First-principles data

r2SCAN meta-GGA run on Rh5PdCe2B2 (I4/mmm) (remark: doubtful: it includes the strain energy of another functional's geometry) finished: formation energy per atom = -0.74 eV per atom